Calculated properties

1. BGaNSb (#156), neutral N self-interstitial, 36-atom supercell, elemental reference states: GGA-PBEsol defect formation enthalpy ΔHf 0.30 eV
2. Ag₃Au₅ (#139), neutral Au-site vacancy (next to 6 Ag and 6 Au), 32 atoms per supercell: GGA-PBEsol mean radial displacement of the defect's first coordination shell (positive outward) -0.041 Å, largest displacement magnitude among host-lattice atoms 0.054 Å
3. Al₃AsIn₅P₇ (#8): SevenNet-0 (machine-learned potential) bulk modulus B0 64 GPa
4. InN₃Sc₂ (#71), neutral Sc-site vacancy, 30 atoms per supercell: GGA-PBE mean radial displacement of the defect's first coordination shell (positive outward) 0.171 Å, largest displacement magnitude among host-lattice atoms 0.180 Å
5. MoS₃SeTa (#156), neutral Ta-site vacancy, 24 atoms per supercell: rev-vdW-DF2 electronic density of states near the Fermi level (within about 0.4 eV) 0.325 states/eV per atom
6. GeHf₂O₈Sn (#71): MACE-MPA-0 (machine-learned potential) Hill-averaged shear modulus GH 93.56 GPa, modulus of elasticity (Hill average) 240.1 GPa, maximum zone-centre vibrational frequency of the computational cell 751.1 cm^-1, ΔE_mix vs. Cmmm HfSnO₄ and Cmmm HfGeO₄ 7.022 meV/atom, Poisson's ratio (Hill) 0.283, vL (polycrystal) 6.283 km/s
7. Mg₂S₃TeZn₂ (#38): GGA-PBE harmonic average of the effective mass of holes over crystal directions 0.421 m0, Hill-averaged shear modulus GH 22.00 GPa, modulus of elasticity (Hill average) 57.98 GPa, maximum zone-centre vibrational frequency of the computational cell 371.4 cm^-1, ΔE_mix vs. Amm2 Zn₄S₃Te and Amm2 Mg₄S₃Te 9.089 meV/atom, Poisson's ratio (Hill) 0.318
8. rock-salt NZr, (001) facet, 6.8 Å thick film: r²SCAN average nearest-neighbor distance 2.230 Å, film thickness measured between the outermost atomic centers 4.744 Å, minimum distance between any two atoms 2.159 Å
9. rhombohedral graphite (C) (R-3m), sheet, 1 layer: r²SCAN+rVV10 energy of cleavage 0.36 J/m²
10. trigonal I₃Sb, Zn-for-Sb substitution, x_Zn = 25%: r²SCAN+D3(BJ) cell parameter a 7.278 Å, c-axis length 20.60 Å, average of the 6 shortest interatomic distances from the doping site 2.853 Å, volumetric strain based on volume per atom -5.415 %
11. Al₈Ti₃W (#38), neutral Al-site vacancy (next to 8 Al, 2 Ti and 2 W), 36-atom supercell, elemental reference states: GGA-PBEsol defect formation enthalpy ΔHf 1.51 eV
12. AlIn₃P₄ (#156), (112̄0) facet, 4.1 Å thick film: RPBE CBM depth below vacuum 3.29 eV
13. InGaAl4P4As2 (C2): GGA-PBEsol static dielectric constant κ 11.9
14. monoclinic LaO₄Ta, neutral Cu at an interstitial site, 24-atom supercell, elemental reference states: vdW-DF-cx (remark: doubtful: it includes the strain energy of another functional's geometry) defect formation enthalpy ΔHf 3.24 eV
15. MnP₂S₆Sn, freestanding sheet: LDA total magnetic moment per atom 0.50 μB/atom
16. Al₂InN₃ (#186), neutral Al-site vacancy (site 1 of 2), 36 atoms per supercell: GGA-PBEsol (remark: doubtful: the moment doesn't fit the electron count, so bands are partly filled on this k-mesh) total magnetic moment per cell 2.814 μ_B, largest atomic spin magnetic moment 0.431 μ_B